formula; case; functional; remark; E_B(W 4f7/2) (E_F = 0, calibrated to one experimental line) [eV]; ΔBE(W 4f7/2) vs. the substrate peak [eV]
adsorbate-free W (110) facet; "surface W atom (bonded to 10 W, and to O and Cl of the adsorbate; 0.1 Å above the adsorbate-free surface's top heavy atom) beside reacted MoOCl4 (split into Cl2Mo (on W), O (on W) and 2 × Cl (on W)), adsorption density 0.88 nm⁻²"; PBEsol ΔSCF on r2SCAN+rVV10 geometries; "its lab check passed, but had no case like this; other products may be lower"; 31.40; 0.01